Computed values

At the GGA-PBEsol level, Ge<sub>4</sub>O<sub>2</sub>SBr<sub>2</sub> (C2/m, #12) (remark: doubtful) shows an orientationally averaged electronic relative permittivity ε<sub>r</sub>,∞ of 9.231 and a n<sub>avg</sub> (long-wavelength limit, mean over directions) of 3.038.

At the r²SCAN level, InSbO3 (Pna21) shows an orientationally averaged electronic relative permittivity ε<sub>r</sub>,∞ of 4.008 and a n<sub>avg</sub> (long-wavelength limit, mean over directions) of 2.002.

According to GGA-PBEsol, Ba2Sr2Li3AgAs4 (Imm2) (remark: doubtful) has an orientationally averaged electronic relative permittivity ε<sub>r</sub>,∞ of 10.43 and a n<sub>avg</sub> (long-wavelength limit, mean over directions) of 3.229.

According to BLYP, chalcopyrite AgAlTe<sub>2</sub> (remark: doubtful) has an orientationally averaged electronic relative permittivity ε<sub>r</sub>,∞ of 8.489 and a n<sub>avg</sub> (long-wavelength limit, mean over directions) of 2.914.

At the GGA-PBEsol level, MgGeSe<sub>2</sub> (P-3m1, #164) (remark: doubtful) shows an orientationally averaged electronic relative permittivity ε<sub>r</sub>,∞ of 13.91 and a n<sub>avg</sub> (long-wavelength limit, mean over directions) of 3.730.

At the r2SCAN+D4 level, Sr<sub>2</sub>AgAuO<sub>4</sub> (C2/m, #12) (remark: doubtful) shows an orientationally averaged electronic relative permittivity ε<sub>r</sub>,∞ of 8.274 and a n<sub>avg</sub> (long-wavelength limit, mean over directions) of 2.877.

At the GGA-PBEsol level, CsNaMg2As2 (P4mm) (remark: doubtful) shows an orientationally averaged electronic relative permittivity ε<sub>r</sub>,∞ of 7.581 and a n<sub>avg</sub> (long-wavelength limit, mean over directions) of 2.753.

At the r²SCAN level, K<sub>2</sub>LiInCl<sub>6</sub> (P-3m1, #164) shows an orientationally averaged electronic relative permittivity ε<sub>r</sub>,∞ of 2.633, a n<sub>avg</sub> (long-wavelength limit, mean over directions) of 1.623 and a Δn (n<sub>e</sub> − n<sub>o</sub>) of 0.003.

At the LDA level, CaPdF<sub>6</sub> (Fm-3m, #225) shows an orientationally averaged electronic relative permittivity ε<sub>r</sub>,∞ of 2.364, a n<sub>avg</sub> (long-wavelength limit, mean over directions) of 1.538 and a Δn (n<sub>e</sub> − n<sub>o</sub>) of 0.000.

According to LDA, Lu<sub>2</sub>Ge<sub>2</sub>O<sub>7</sub> (C2/m, #12) has an orientationally averaged electronic relative permittivity ε<sub>r</sub>,∞ of 3.557 and a n<sub>avg</sub> (long-wavelength limit, mean over directions) of 1.886.

According to HLE16, BaZrN2O8 (P-3m1) has an orientationally averaged electronic relative permittivity ε<sub>r</sub>,∞ of 3.225, a n<sub>avg</sub> (long-wavelength limit, mean over directions) of 1.796 and a Δn (n<sub>e</sub> − n<sub>o</sub>) of -0.077.

At the GGA-PBEsol level, CsLiSO<sub>4</sub> (F-43m, #216) shows an orientationally averaged electronic relative permittivity ε<sub>r</sub>,∞ of 2.370, a n<sub>avg</sub> (long-wavelength limit, mean over directions) of 1.540 and a Δn (n<sub>e</sub> − n<sub>o</sub>) of 0.000.

According to GGA-PBEsol, RbSrBi (P4/nmm) (remark: doubtful) has an orientationally averaged electronic relative permittivity ε<sub>r</sub>,∞ of 7.135 and a n<sub>avg</sub> (long-wavelength limit, mean over directions) of 2.671.

At the r2SCAN+D3(BJ) level, Fr<sub>2</sub>AgAuS<sub>2</sub> (C2/m, #12) shows an orientationally averaged electronic relative permittivity ε<sub>r</sub>,∞ of 4.221 and a n<sub>avg</sub> (long-wavelength limit, mean over directions) of 2.054.

At the GGA-PBEsol level, Ca<sub>2</sub>AlGa<sub>3</sub>Te<sub>8</sub> (Pm, #6) (remark: doubtful) shows an orientationally averaged electronic relative permittivity ε<sub>r</sub>,∞ of 10.64 and a n<sub>avg</sub> (long-wavelength limit, mean over directions) of 3.261.

At the GGA-PBEsol level, In<sub>3</sub>Ga<sub>2</sub>Al<sub>2</sub>P<sub>7</sub> (I-4m2, #119) (remark: doubtful) shows an orientationally averaged electronic relative permittivity ε<sub>r</sub>,∞ of 10.18, a mean phonon thermal conductivity κ<sub>ph</sub> at a temperature of 300 K of 24.35 W m⁻¹ K⁻¹, a κ<sub>L</sub> (⊥ c, 300 K) of 29.23 W m⁻¹ K⁻¹, an orientation-averaged phonon thermal conductivity at 300 K for isotopically pure material of 24.60 W m⁻¹ K⁻¹ and a n<sub>avg</sub> (long-wavelength limit, mean over directions) of 3.191.